a (001)-oriented CuO₈P₂Zn₂ surface in P1̄, no. 2 (6.1 Å slab) was studied in PBEsol+SOC, where its maximum local spin moment equals 0.588 Bohr magnetons and its largest single-atom μ_orb (magnitude) equals 0.093 Bohr magnetons.
Within PBEsol+DMFT, a tin-on-aluminum substitution (Sn_{Al}) (site 2 of 2) in D022 vanadium trialuminide (site fraction 1/27) is found to have a largest persistent d-electron local moment in the paramagnet of 0.157 Bohr magnetons and a largest equal-time local magnetic moment of any d shell of 1.859 Bohr magnetons.
Within r²SCAN, a (110)-oriented Ag₃Cu₇ surface in Pmmm, no. 47 (6.1 Å slab) (remark: doubtful: the cells may differ in a second way, such as a distortion that only some of them made, so their differences needn't come from the stated change) is found to have a work function Φ of 4.57 eV.
Within BEEF-vdW, a neutral Re vacancy in a sheet of ReOF2 (32-atom cell) (remark: doubtful) is found to have a work function Φ of 7.46 eV.
BiO₇SbSi₂ in C2, no. 5 was studied in evGW@r2SCAN, where its calculated bandgap equals 4.30 eV.
Within r²SCAN, a neutral sodium vacancy defect (Vac_{Na}) (site 3 of 3) in disodium sulfite in P3̄, no. 147 (calculated in a cell of 36 atoms) is found to have an average displacement of first-nearest-neighbor atoms away from the defect site of 0.084 Å and a largest displacement of a host atom of 0.257 Å.
Within OFR2, a neutral titanium vacancy defect (Vac_{Ti}) (site 5 of 5) in Cu₈Ti₇W in Amm2, no. 38 (calculated in a cell of 32 atoms) is found to have an electronic DOS in a window of about ±0.4 eV centered on the Fermi energy of 0.629 states/eV per atom.
Within LDA, a sheet of MoO2Cl2 in Cc (2 layers) is found to have a CBM effective mass of 0.95 m_0.
Within r²SCAN, a vanadium-on-titanium substitution (site 1 of 3) in ordered TiPtGe₀.₄Si₀.₆ in Imm2, no. 44 (site fraction 1/10) is found to have an a-axis length of 4.160 Å, a length of lattice vector b of 20.80 Å, a unit-cell edge length c of 5.914 Å, an average bond length at the dopant site (4 nearest neighbors) of 2.518 Å and a per-atom volume change ΔV/V0 of -0.269 %.
Ga₄Ni₈VZr₃ in Pm3̄m, no. 221 was studied in PET-OMat-S (machine-learned potential), where its formation energy equals -0.49 eV/atom.
A neutral Ni-on-P antisite (site 2 of 3) in Sr2CuNi3P4 in P-4m2 (30-atom cell) was studied in r²SCAN, where its average displacement of first-nearest-neighbor atoms away from the defect site equals 0.104 Å and its largest displacement of a host atom equals 0.190 Å.
A neutral gallium vacancy defect (Vac_{Ga}) (site 1 of 2) in ordered LaGa₀.₈Al₀.₂ in P4/mmm, no. 123 (calculated in a cell of 40 atoms) was studied in LDA, where its electronic DOS in a window of about ±0.4 eV centered on the Fermi energy equals 0.719 states/eV per atom.
a (110)-oriented L21 Pd₂SnTi surface (4.5 Å slab) was studied in r²SCAN, where its mean nearest-neighbor separation equals 2.593 Å, its separation of the film's two opposite outermost atomic planes equals 2.571 Å and its closest atom–atom distance equals 2.517 Å.
ordered In₀.₂₅Ga₀.₇₅Se₀.₇₅S₀.₂₅ in Pm, no. 6 was studied in r2SCAN+D4+SOC, where its calculated direct band gap equals 1.378 eV.
A neutral platinum vacancy defect (Vac_{Pt}) in In₂LiPt in Fm3̄m, no. 225 (calculated in a cell of 32 atoms) was studied in r²SCAN, where its average displacement of first-nearest-neighbor atoms away from the defect site equals -0.083 Å and its largest displacement of a host atom equals 0.083 Å.
Within PBEsol, an oxygen-on-nitrogen substitution (O_{N}) (site 2 of 4) in Al₅Ga₂N₇ in Imm2, no. 44 (with 14.3% oxygen) is found to have a calculated maximum gap around the Fermi energy of 2.134 eV and a calculated gap between the highest occupied and lowest unoccupied levels of 0.000 eV.